Crystal; Space group; Functional; Volume [Å3/atom]
VPd2Te4; No. 12; r2SCAN; 24